Compound; Space group; System; Functional; Computed energy gap [eV]
InGaAl3P5; Imm2; +1% biaxial strain in the (001) plane; r²SCAN+D3(BJ)-ATM; 1.83
CoNiAg4; P4/mmm; on the lattice of CoNiCu4; HSE; 0.00
monoclinic TlAgRb2I4; P2/m; in the unit cell of Rb2KTlI4; DFT-LDA; 2.43
Na2CN2; C2/m; -; HSE; 4.22
CoSi; Pnma; +2.4% biaxial strain in the (001) plane, other dimensions held; optB88-vdW; 0.00
monoclinic ordered Cs0.2K0.2Rb0.6F; Cm; -; DFT-LDA; 5.33
Ti3ZnAl2; Cmmm; -; HSE; 0.00
tetragonal ordered Sn0.125Ge0.25Si0.625; I-42m; -; HSE; 1.02